When CaCu5-type SrPt5 (on the lattice of CaPt5) is calculated with AM05, the electronic DOS in a window of about ±0.2 eV centered on the Fermi energy is 0.571 states/eV per atom.
We ran GGA-PBE on KInCu2O4 in Amm2 and found that its electronic DOS in a window of about ±0.2 eV centered on the Fermi energy is 0.354 states/eV per atom.
When ordered W0.375Mo0.625 in No. 35 is calculated with GGA-PBEsol, the electronic DOS in a window of about ±0.2 eV centered on the Fermi energy is 0.586 states/eV per atom.
When Y2RhZn intermetallic in No. 123 is calculated with GGA-PBEsol (remark: doubtful), the electronic DOS in a window of about ±0.2 eV centered on the Fermi energy is 0.696 states/eV per atom and the average Fermi velocity is 4.151 10⁵ m/s.
We ran GGA-PBEsol on BiSb in F-43m and found that its electronic DOS in a window of about ±0.2 eV centered on the Fermi energy is 0.505 states/eV per atom, its average Fermi velocity is 5.766 10⁵ m/s and its relative total energy (P2/m phase taken as zero) is 308.6 meV/atom.
When bcc molybdenum (at 10 GPa) is calculated with TPSS, the electronic DOS in a window of about ±0.2 eV centered on the Fermi energy is 0.607 states/eV per atom and the average Fermi velocity is 8.228 10⁵ m/s.
When GdPt5 in P6/mmm is calculated with GGA-PBEsol, the electronic DOS in a window of about ±0.2 eV centered on the Fermi energy is 0.728 states/eV per atom, the degree of spin polarisation around EF is 0.44 % and the highest spin moment of any atom is 6.758 μ_B.
When PtNiCu6 intermetallic in No. 123 (+3% biaxial strain in the (001) plane) is calculated with GGA-PBE, the electronic DOS in a window of about ±0.2 eV centered on the Fermi energy is 0.490 states/eV per atom, the elastic strain energy is 6.295 meV/atom and the direction-averaged in-plane stress σip (positive for tension) is 2.264 GPa.
When Mo4Nb2N3 in C2/m is calculated with SCAN, the electronic DOS in a window of about ±0.2 eV centered on the Fermi energy is 0.566 states/eV per atom.
When tantalum niobium carbide (Ta2NbC3) in No. 139 (+1.5% shear strain between [100] and [001]) is calculated with PW91, the electronic DOS in a window of about ±0.2 eV centered on the Fermi energy is 0.288 states/eV per atom.
When Ni3Ga2Sn2 intermetallic in No. 8 is calculated with LDA, the electronic DOS in a window of about ±0.2 eV centered on the Fermi energy is 0.451 states/eV per atom.
When strontium tin selenide (SrSnSe3) in No. 194 is calculated with rSCAN, the electronic DOS in a window of about ±0.2 eV centered on the Fermi energy is 0.353 states/eV per atom.